Calculated properties

## intermetallic MnFeNi₂ in Pmmm, uniaxial [001] strain of +1.5%
SevenNet-l3i5 (machine-learned potential) results
remark: not the ground state
total energy per atom referenced to zero strain: 0.585 meV per atom
uniaxial stress (+ tensile, − compressive): 0.905 GPa

## La₂CoSiGe in Cm
r2SCAN meta-GGA results
shortest Ge–neighbor distance in the first coordination shell: 2.464 angstrom
longest center-to-vertex distance in the Ge coordination polyhedron: 2.589 angstrom